DFT results

When an inhibitor layer of imidazole (bound by imidazole → imidazole*) on OH-terminated amorphous SiO2 (4.1 OH nm⁻²) (0.7 molecules per nm² in a 1.45 nm² surface cell) is calculated with transition-state theory on ωB97M-V//r2SCAN+rVV10 (remark: r2SCAN+rVV10 missed its lab check on layers' densities and losses; one patch of a glass that a learned potential made; the slab has a lower form; this layer may not form), the log10 of the molecular desorption rate constant in s⁻¹ at 150 °C is 2.9, the log10 of the molecular desorption rate constant in s⁻¹ at 250 °C is 5.6, the log10 of the molecular desorption rate constant in s⁻¹ at 350 °C is 7.4 and the log10 of the molecular desorption rate constant in s⁻¹ at 450 °C is 8.7.